We ran MACE-MPA-0 (machine-learned potential) on ordered Au$_{2}$Si$_{0.5}$Ge$_{0.5}$O$_{3}$ in P1 (remark: doubtful: it relaxed to a cell whose proportions differ from the given one's by over 8%) and found that its bulk modulus is 61 GPa.